Sc5Fe2Au [I4/mcm] | r²SCAN with spin–orbit coupling | m_orb(Fe) for M ∥ c: 0.039 μB | m_orb(Au) for M ∥ c: 0.019 μB | orbital moment μL of Fe for spins parallel to the a axis: 0.049 μB | orbital moment μL of Au for spins parallel to the a axis: 0.019 μB
Sr3Mn2NbO9 [P-3m1] | r²SCAN with spin–orbit coupling | μ_orb of Mn (spins ∥ [0.50 1 −0.96]): -0.010 μB
MnGa2TeSe3 [P1] | r²SCAN+rVV10 | single-axis rms displacement u_rms (Mn, 0 K): 0.051 angstrom | single-axis rms displacement u_rms (Ga, 0 K): 0.045 angstrom | single-axis rms displacement u_rms (Te, 0 K): 0.041 angstrom | single-axis rms displacement u_rms (Se, 0 K): 0.045 angstrom
CaIrPdSn2 [P4/nmm], 193Ir Mössbauer spectrum | r2SCAN meta-GGA | ΔEQ(Ir): -0.29 mm/s | Vzz at the Ir nucleus: -1.89 ×10²¹ V/m² | EFG asymmetry parameter η at the Ir site: 0.00
Sr3BN3 [P4/mmm], N self-interstitial, under the most favorable growth conditions for the defect | r²SCAN with HSE06 band edges | E_form at the VBM (q = +1): 0.72 eV
RhIr2Sn4 [R-3m] | r2SCAN meta-GGA | Vzz at the Ir nucleus: -22.9 ×10²¹ V/m² | EFG asymmetry parameter η at the Ir site: 0.00 | size of the Ir NMR quadrupolar coupling CQ: 451 MHz | highest pure quadrupole resonance frequency of iridium: 226 MHz
Fe2Pd6Ga [C2/m] | r²SCAN with spin–orbit coupling | orbital moment μL of Fe for b-axis magnetisation: 0.052 μB | μ_orb of Fe (spins ∥ [−0.53 0 1]): 0.055 μB
VRhPt2 [Amm2] | r²SCAN with spin–orbit coupling | magnetocrystalline anisotropy constant: 2.11 MJ/m³ | MCA energy: 0.75 meV per magnetic atom
MgAl2Te2Se2 [P1] | r²SCAN+rVV10 and r²SCAN | e⁻ polaron eff. mass: 0.49 mₑ
Th2O(PO4)2 [Cmce], at 300 K | r2SCAN meta-GGA | lattice contribution to the thermal conductivity: 3.0 W/(m·K) | κ_lat without phonon-isotope scattering: 3.0 W/(m·K) | κL at 100 nm grain size: 2.2 W/(m·K) | lattice component of thermal diffusivity: 1.7 mm²/s | heat-capacity-weighted anharmonic phonon linewidth as a percentage of frequency: 2.5
Ta2IrGa3 [P63/mmc], 193Ir Mössbauer resonance | r2SCAN meta-GGA | ΔEQ(Ir): 0.39 mm/s | Vzz at the Ir nucleus: 2.51 ×10²¹ V/m² | EFG asymmetry parameter η at the Ir site: 0.00
MnFe14Ir [Cmmm], 193Ir Mössbauer resonance | r2SCAN meta-GGA | ΔEQ(Ir): -0.46 mm/s | Vzz at the Ir nucleus: -2.67 ×10²¹ V/m² | EFG asymmetry parameter η at the Ir site: 0.90
Hf3Zr3CrBi2 [P-62m] | r2SCAN meta-GGA | Weiss temperature θW: 324 K
Na2ScCrS4 [P2/m] | r²SCAN with spin–orbit coupling | magnetocrystalline anisotropy constant: 0.0045 MJ/m³ | MCA energy: 0.0043 meV per magnetic atom
Ag2GaAlO4 [P-3m1] | r2SCAN meta-GGA | combined compliance S11 + S12 (0 K): 2.89 1/TPa | s13(0 K): -0.45 1/TPa | s33(0 K): 2.29 1/TPa
Ta2CuAu [P4mm] | r2SCAN meta-GGA | Vzz at the Au nucleus: -6.98 ×10²¹ V/m² | EFG asymmetry parameter η at the Au site: 0.00